DFT results

compound	symmetry	method	remark	net spin moment [Bohr magnetons per atom]
BiGaO$_4$	Cmmm	HSE06	-	0.00
Ir$_3$Sn$_4$	Pnma	r2SCAN	-	0.00
V$_2$Ru$_3$Si	Cmmm	r2SCAN	-	0.27
BaMn$_3$O$_6$	P2$_1$/c	r2SCAN	-	0.00
Ag$_2$Cd$_3$	C2/m	r2SCAN	-	0.00
Pr$_2$Ti$_2$O$_5$S$_2$	I4/mmm	HSE06	4f moments left out	0.00
KLiPbF6	P-31c	PBE0	-	0.00
TiTe$_5$	Cmcm	vdW-DF3-opt2	-	0.00
Ca$_7$MgTa$_{32}$O$_{88}$	P312	r2SCAN	-	0.00
MgZr$_{63}$	Im$\bar{3}$m	r2SCAN	the magnetic order is undecided	0.02
Cs2MnF4	I4/mmm	r²SCAN+U	-	0.00
BiSb2Se2	C2/m	r²SCAN+D4	-	0.00